gaseous Se(SiH3)2, name: bis(silyl)selenium
functional: CCSD(T)//ωB97X-D3(BJ)
remark: not checked against measurements; the ion is at best metastable
adiabatic electron affinity: -0.02 eV
vertical detachment energy of the anion: 1.77 eV

gaseous Ni(OMe), name: methoxonickel
functional: PBE0-D3(BJ)//ωB97X-D3(BJ)
remark: not checked against measurements; a ground state's spin is unsure
adiabatic electron affinity: 1.13 eV

gaseous NC4H8, name: the neutral radical of the pyrrolidino ligand
functional: CCSD(T)//ωB97X-D3(BJ)
adiabatic electron affinity: 0.61 eV

gaseous NO3, name: the neutral radical of the nitrato ligand
functional: r2SCAN-D4//ωB97X-D3(BJ)
remark: this method's mean absolute error is over its lab check's limit
adiabatic electron affinity: 3.56 eV

gaseous PCl(SMe), name: chloro(methanethiolato)phosphorus
functional: ωB97M-V//ωB97X-D3(BJ)
remark: not checked against measurements
adiabatic electron affinity: 1.79 eV

gaseous Cu(py), name: (pyridine)copper
functional: ωB97M-V//ωB97X-D3(BJ)
remark: not checked against measurements
adiabatic electron affinity (anion is a weakly bound complex of fragments): 0.86 eV

gaseous SiF3(NHMe), name: trifluoro(methylamino)silane
functional: CCSD(T)//ωB97X-D3(BJ)
remark: not checked against measurements; the ion is at best metastable; a dipole-bound anion wouldn't show in this basis
adiabatic electron affinity: -0.92 eV

gaseous W(O)H2, name: dihydridooxotungsten
functional: CCSD(T)//ωB97X-D3(BJ)
remark: not checked against measurements; a ground state's spin is unsure
adiabatic electron affinity: 1.39 eV
vertical detachment energy of the anion: 1.39 eV

gaseous CH2=C=O, name: ketene
functional: CCSD(T)//ωB97X-D3(BJ)
remark: the ion is at best metastable
adiabatic electron affinity: -0.32 eV

gaseous CH2FBr, name: bromofluoromethane
functional: r2SCAN-D4//ωB97X-D3(BJ)
remark: not checked against measurements
adiabatic electron affinity (anion is a weakly bound complex of fragments): 0.78 eV
vertical electron detachment energy of the weakly bound anionic fragment complex: 3.37 eV

gaseous AlH(NMe3), name: hydrido(trimethylamine)aluminium
functional: ωB97M-V//ωB97X-D3(BJ)
remark: not checked against measurements; more diffuse functions might bind the anion more; the ion is at best metastable; a dipole-bound anion wouldn't show in this basis
adiabatic electron affinity (anion is a weakly bound complex of fragments): -0.48 eV

gaseous SiEt2, name: diethylsilicon
functional: ωB97M-V//ωB97X-D3(BJ)
adiabatic electron affinity: 0.43 eV

gaseous GaCl(NMe3), name: chloro(trimethylamine)gallium
functional: B2GP-PLYP-D3(BJ)//ωB97X-D3(BJ)
remark: not checked against measurements; more diffuse functions might bind the anion more; the ion is at best metastable; a dipole-bound anion wouldn't show in this basis
adiabatic electron affinity: -0.13 eV

gaseous TaBr, name: tantalum monobromide
functional: B2GP-PLYP-D3(BJ)//ωB97X-D3(BJ)
remark: not checked against measurements; a ground state's spin is unsure; spin-contaminated
adiabatic electron affinity: 1.31 eV

gaseous WF4(SMe), name: tetrafluoro(methanethiolato)tungsten
functional: ωB97M-V//ωB97X-D3(BJ)
remark: not checked against measurements; a ground state's spin is unsure
adiabatic electron affinity: 1.92 eV

gaseous SeHCl, name: chlorohydridoselenium
functional: ωB97M-V//ωB97X-D3(BJ)
adiabatic electron affinity: 1.69 eV

gaseous SiH(OH2), name: aquahydridosilicon
functional: ωB97M-V//ωB97X-D3(BJ)
remark: not checked against measurements
adiabatic electron affinity (anion is a weakly bound complex of fragments): 0.97 eV

gaseous Ge(NHMe)(NEtMe), name: (ethylmethylamido)(methylamido)germanium
functional: B2GP-PLYP-D3(BJ)//ωB97X-D3(BJ)
remark: not checked against measurements; the ion is at best metastable
adiabatic electron affinity: -0.22 eV
vertical detachment energy of the anion: 0.31 eV

gaseous C2HF3, name: trifluoroethylene
functional: PBE0-D3(BJ)//ωB97X-D3(BJ)
remark: this method's mean absolute error is over its lab check's limit; the ion is at best metastable
adiabatic electron affinity: -0.58 eV

gaseous InEt, name: ethylindium
functional: CCSD(T)//ωB97X-D3(BJ)
remark: not checked against measurements; more diffuse functions might bind the anion more
adiabatic electron affinity: 0.21 eV
vertical detachment energy of the anion: 0.20 eV

gaseous HfCpH2, name: (cyclopentadienyl)dihydridohafnium
functional: PBE0-D3(BJ)//ωB97X-D3(BJ)
remark: not checked against measurements; a ground state's spin is unsure
adiabatic electron affinity: 0.38 eV
vertical detachment energy of the anion: 0.47 eV

gaseous MoI, name: molybdenum monoiodide
functional: r2SCAN-D4//ωB97X-D3(BJ)
remark: not checked against measurements
adiabatic electron affinity: 1.45 eV

gaseous GaHEt2, name: diethylhydridogallium
functional: r2SCAN-D4//ωB97X-D3(BJ)
remark: not checked against measurements; the ion is at best metastable
adiabatic electron affinity: 0.17 eV
vertical detachment energy of the anion: 0.86 eV

gaseous ZnEtPh, name: ethyl(phenyl)zinc
functional: B2GP-PLYP-D3(BJ)//ωB97X-D3(BJ)
remark: not checked against measurements; the ion is at best metastable
adiabatic electron affinity: -0.27 eV
vertical detachment energy of the anion: 0.52 eV

gaseous AsH(OEt), name: ethoxohydridoarsenic
functional: ωB97M-V//ωB97X-D3(BJ)
remark: not checked against measurements
adiabatic electron affinity: 1.04 eV

gaseous CH2FO, name: fluoromethoxy radical
functional: ωB97M-V//ωB97X-D3(BJ)
adiabatic electron affinity: 2.44 eV

gaseous ZrCp(NMe2), name: (cyclopentadienyl)(dimethylamido)zirconium
functional: B2GP-PLYP-D3(BJ)//ωB97X-D3(BJ)
remark: not checked against measurements; a ground state's spin is unsure
adiabatic electron affinity: 0.21 eV
vertical detachment energy of the anion: 0.24 eV

gaseous (CH3)2CHNC(CH3)NC(CH3)2
functional: ωB97M-V//ωB97X-D3(BJ)
remark: not checked against measurements; the ion is at best metastable
adiabatic electron affinity: -0.33 eV

gaseous CuCp2, name: bis(cyclopentadienyl)copper
functional: B2GP-PLYP-D3(BJ)//ωB97X-D3(BJ)
remark: not checked against measurements; the double hybrid and the other functionals disagree
adiabatic electron affinity including structural rearrangement of the anion: 2.86 eV

gaseous CrBr, name: chromium monobromide
functional: PBE0-D3(BJ)//ωB97X-D3(BJ)
remark: not checked against measurements; a ground state's spin is unsure
adiabatic electron affinity: 1.24 eV
vertical detachment energy of the anion: 1.42 eV

gaseous IrI4, name: iridium tetraiodide
functional: CCSD(T)//ωB97X-D3(BJ)
remark: not checked against measurements; a ground state's spin is unsure
adiabatic electron affinity: 3.89 eV

gaseous Zr(NMe2)2(OH)2, name: bis(dimethylamido)dihydroxozirconium
functional: B2GP-PLYP-D3(BJ)//ωB97X-D3(BJ)
remark: not checked against measurements; the ion is at best metastable
adiabatic electron affinity: -0.56 eV
vertical detachment energy of the anion: 0.50 eV